DFT results

With r²SCAN, we obtain for Cu on one Ru site paired with F displaced from the center of a second, vacant Ru site in Ru (P6_3/mmc, hexagonal) (supercell of 96 sites, pair distance 2.23 Å, ideal sites 2.65 Å apart, 2 shared host neighbours, F with 2 neighbouring Ru) a shortest F-Ru distance of 2.13 Å and a displacement of F off the lattice site of 0.74 Å.